First-principles data

crystal, symmetry, case, method, remark, result
monoclinic In2SiGeO7, Cm, -, HSE, doubtful: it includes the strain energy of another functional's geometry, ΔE_mix vs. C2/m In2Si2O7 and C2/m In2Ge2O7 6.436 meV/atom
B2 IrAl, Pm-3m, "neutral Al-on-Ir antisite, 32-atom cell, Al-rich", LAK, doubtful: it includes the strain energy of another functional's geometry, ΔEf 0.0 eV
triclinic Ru7CoGe4Si4, P1, far pair, GGA-PBE, -, total spin magnetic moment of the cell 2.023 μ_B; maximum site-projected spin moment 0.817 μ_B
rhombohedral ordered Mg0.5Zn0.5S0.5Se0.5, R3m, "(11-20) face, 6.0 Å film", r²SCAN, -, valence band maximum below the vacuum level 6.1 eV
chalcopyrite-type copper indium telluride, -, "(1 1 0) face, 6.5 Å film", GGA-PBE, doubtful: it includes the strain energy of another functional's geometry, E_surf 0.3 J/m²
tetragonal ordered PbMo0.5W0.5O4, I-4, -, r²SCAN, -, V/N 15 A^3/atom
tetragonal CuAl, P4/mmm, -, revPBE+D3(BJ), -, bulk modulus B 132 GPa
monoclinic ordered Hg0.5Zn0.5S, Cm, "neutral mercury antisite on the zinc site (Hg_Zn) (site 1 of 3), 36-atom cell, from the pure elements", revTPSS, doubtful: it includes the strain energy of another functional's geometry, ΔEf 1.3 eV